First-principles data

1. fcc copper, +2% uniaxial strain along [110], other dimensions held: MS-PBEl average DOS within approximately ±0.2 eV of the Fermi level 0.299 states/eV per atom, mean magnitude of the group velocity on the Fermi surface 10.93 10⁵ m/s, energy relative to the unstrained structure 1.278 meV/atom, applied uniaxial stress (σ > 0 for tension) 4.189 GPa
2. Pd₅Al in P4/mmm, no. 123: LAK average DOS within approximately ±0.2 eV of the Fermi level 1.096 states/eV per atom
3. Al₄N₂PAs in Pm, no. 6: DFT (r2SCAN) average DOS within approximately ±0.2 eV of the Fermi level 0.059 states/eV per atom
4. Ta6C3N in R3: hybrid DFT (HSE06) average DOS within approximately ±0.2 eV of the Fermi level 0.369 states/eV per atom
5. MgIr₃ in Imm2, no. 44, at 6 GPa: SCAN average DOS within approximately ±0.2 eV of the Fermi level 0.392 states/eV per atom, mean magnitude of the group velocity on the Fermi surface 6.185 10⁵ m/s
6. TaNb₃AsN₃ in Pmm2, no. 25: DFT (r2SCAN) average DOS within approximately ±0.2 eV of the Fermi level 0.412 states/eV per atom
7. PdPbS₄ in C2/m, no. 12: rVV10 average DOS within approximately ±0.2 eV of the Fermi level 0.076 states/eV per atom, modulus of rigidity (Hill average) 19.37 GPa, polycrystalline Young's modulus (Hill) 51.22 GPa, ν_H 0.322
8. In₄NP₃ in R3m, no. 160, +3% biaxial strain in the (0001) plane: BLYP (remark: doubtful: the average over energy may be far from the value at the Fermi level itself, and can even change the other way) average DOS within approximately ±0.2 eV of the Fermi level 0.057 states/eV per atom
9. VMo in Imma, on the lattice of NbMo: DFT (PBEsol) average DOS within approximately ±0.2 eV of the Fermi level 0.923 states/eV per atom, mean magnitude of the group velocity on the Fermi surface 3.989 10⁵ m/s, directionally averaged bare plasma frequency 5.576 eV, orientation-averaged ρλ product 8.337 10⁻¹⁶ Ω m²
10. D022 VNi₃, +1.5% biaxial strain in the (001) plane: r2SCAN+rVV10 average DOS within approximately ±0.2 eV of the Fermi level 0.606 states/eV per atom, mean magnitude of the group velocity on the Fermi surface 2.893 10⁵ m/s, energy relative to the unstrained structure 4.788 meV/atom, mean biaxial stress (tension positive) 4.652 GPa
11. Sc5SbP4 in Immm, on the lattice of Y5SbP4: OFR2 average DOS within approximately ±0.2 eV of the Fermi level 0.134 states/eV per atom
12. Zr₃Pt₂RhZn₃ in P6̄2m, no. 189: hybrid DFT (HSE06) average DOS within approximately ±0.2 eV of the Fermi level 0.512 states/eV per atom
13. Y2Cu3Zn in R-3m, on the lattice of Y2Ir3Zn: r2SCAN+SOC average DOS within approximately ±0.2 eV of the Fermi level 0.622 states/eV per atom
14. Au₅Ag in P6̄m2, no. 187: HISS average DOS within approximately ±0.2 eV of the Fermi level 0.245 states/eV per atom
15. Zr₂Nb₄C₃ in P3̄m1, no. 164, on the lattice of Ti2Nb4C3: BLYP average DOS within approximately ±0.2 eV of the Fermi level 0.689 states/eV per atom
16. TiCd2Sn in P4/mmm: DFT (PBEsol) average DOS within approximately ±0.2 eV of the Fermi level 0.491 states/eV per atom, mean magnitude of the group velocity on the Fermi surface 4.566 10⁵ m/s, modulus of rigidity (Hill average) 40.95 GPa, polycrystalline Young's modulus (Hill) 106.7 GPa, second-order elastic constant C11 145.7 GPa, second-order elastic constant C12 70.08 GPa
17. Zr₂CuAs₄ in P4̄m2, no. 115: DFT (PBEsol) average DOS within approximately ±0.2 eV of the Fermi level 0.252 states/eV per atom, modulus of rigidity (Hill average) 56.72 GPa, polycrystalline Young's modulus (Hill) 147.1 GPa, second-order elastic constant C11 201.7 GPa, second-order elastic constant C12 93.09 GPa, second-order elastic constant C13 93.58 GPa
18. L10 TaIr: vdW-DF3-opt1 average DOS within approximately ±0.2 eV of the Fermi level 0.726 states/eV per atom, mean magnitude of the group velocity on the Fermi surface 6.509 10⁵ m/s, modulus of rigidity (Hill average) 117.2 GPa, polycrystalline Young's modulus (Hill) 310.4 GPa, second-order elastic constant C11 481.9 GPa, second-order elastic constant C12 164.5 GPa
19. MgHfCuZn in F4̄3m, no. 216: hybrid DFT (HSE06) average DOS within approximately ±0.2 eV of the Fermi level 0.325 states/eV per atom, mean magnitude of the group velocity on the Fermi surface 7.918 10⁵ m/s
20. ordered Sc₀.₅In₀.₅ZrN₂ in Cmmm, no. 65: DFT (LDA) average DOS within approximately ±0.2 eV of the Fermi level 0.244 states/eV per atom
21. ReFePd in P3m1, no. 156, on the lattice of ReFeNi: DFT (LDA) average DOS within approximately ±0.2 eV of the Fermi level 0.895 states/eV per atom, mean magnitude of the group velocity on the Fermi surface 4.104 10⁵ m/s
22. 1T-TiSe2 in P-3m1, +2.4% uniaxial strain along [1-100]: vdW-DF3-opt1 average DOS within approximately ±0.2 eV of the Fermi level 0.334 states/eV per atom, mean magnitude of the group velocity on the Fermi surface 3.632 10⁵ m/s, energy relative to the unstrained structure 3.725 meV/atom, applied uniaxial stress (σ > 0 for tension) 2.491 GPa
23. Zr₂CoAs₄ in P4̄m2, no. 115: DFT (r2SCAN) average DOS within approximately ±0.2 eV of the Fermi level 0.541 states/eV per atom
24. SrCu₅ in F4̄3m, no. 216, on the lattice of SrAu5: r2SCAN+SOC average DOS within approximately ±0.2 eV of the Fermi level 0.472 states/eV per atom
25. Hf₂Si (dihafnium silicide) in I4/mcm, no. 140, +2% uniaxial strain along [110]: DFT (r2SCAN) average DOS within approximately ±0.2 eV of the Fermi level 0.332 states/eV per atom, energy relative to the unstrained structure 5.392 meV/atom, applied uniaxial stress (σ > 0 for tension) 4.632 GPa
26. CrIr3 in Pm-3m: optB86b-vdW average DOS within approximately ±0.2 eV of the Fermi level 0.737 states/eV per atom, mean magnitude of the group velocity on the Fermi surface 5.513 10⁵ m/s, DOS spin polarization near E_F 41.62 %, maximum local spin moment 1.666 Bohr magnetons
27. Ti₄Ta₄CrMo in P1̄, no. 2: r2SCAN+SOC average DOS within approximately ±0.2 eV of the Fermi level 1.155 states/eV per atom
28. ZnGePAs in R3m, no. 160: DFT (PBEsol) average DOS within approximately ±0.2 eV of the Fermi level 0.082 states/eV per atom, modulus of rigidity (Hill average) 37.13 GPa, polycrystalline Young's modulus (Hill) 94.75 GPa, second-order elastic constant C11 132.7 GPa, second-order elastic constant C12 57.95 GPa, second-order elastic constant C13 30.62 GPa
29. MgLuAu₂Zn₂ in P3̄m1, no. 164: DFT (r2SCAN) average DOS within approximately ±0.2 eV of the Fermi level 0.368 states/eV per atom, directionally averaged bare plasma frequency 6.485 eV, Drude ħω_p (ab-plane component) 6.602 eV, bare c-axis plasma frequency ω_p,c 6.246 eV, orientation-averaged ρλ product 10.80 10⁻¹⁶ Ω m², resistivity–mean free path product in the basal plane 10.20 10⁻¹⁶ Ω m²
30. Mo₃SSe₃Te₂ in P3m1, no. 156: DFT (r2SCAN) average DOS within approximately ±0.2 eV of the Fermi level 0.308 states/eV per atom
31. Lu2CuAl3 in P3m1, on the lattice of Y2CuAl3: hybrid DFT (HSE06) average DOS within approximately ±0.2 eV of the Fermi level 0.286 states/eV per atom
32. TaNi5 in P-62m: BEEF-vdW average DOS within approximately ±0.2 eV of the Fermi level 0.826 states/eV per atom